Sr₃Pt₈Ge in No. 160 | DFT-r2SCAN | permittivity at 633 nm (ε1): 1.6 | permittivity at 633 nm (ε2): 22
Sr₂BiPoO₆ in No. 14 | DFT-r2SCAN | permittivity at 633 nm (ε1): 3.7 | permittivity at 633 nm (ε2): 0.22
SrRh₂InSi in No. 129 | DFT-r2SCAN | permittivity at 633 nm (ε1): -6.3 | permittivity at 633 nm (ε2): 15
Ba2ScMg3Sn4 in P-4m2 | DFT-r2SCAN | permittivity at 633 nm (ε1): 7.1 | permittivity at 633 nm (ε2): 18
Sc₈Ru₂Pd in No. 44 | DFT-r2SCAN | permittivity at 633 nm (ε1): 4.0 | permittivity at 633 nm (ε2): 19
AuIn₂Te in No. 166 | r²SCAN+rVV10 | permittivity at 633 nm (ε1): -12 | permittivity at 633 nm (ε2): 19
NaYCu₂Sb₂ in No. 164 | DFT-r2SCAN | permittivity at 633 nm (ε1): 6.4 | permittivity at 633 nm (ε2): 19
Sr2NiRuZn6 in R-3m | DFT-r2SCAN | permittivity at 633 nm (ε1): 0.90 | permittivity at 633 nm (ε2): 14
Sc₃Zr₂Cu₃ in No. 71 | DFT-r2SCAN | permittivity at 633 nm (ε1): -3.8 | permittivity at 633 nm (ε2): 17
FeRu₃O₆ in No. 65 | r²SCAN+U | permittivity at 633 nm (ε1): 0.36 | permittivity at 633 nm (ε2): 4.8
Y₄Se₇ in No. 111 | DFT-r2SCAN | permittivity at 633 nm (ε1): 4.5 | permittivity at 633 nm (ε2): 1.0
Cu₃SnSe₃S in No. 8 | DFT-r2SCAN | permittivity at 633 nm (ε1): 4.3 | permittivity at 633 nm (ε2): 4.7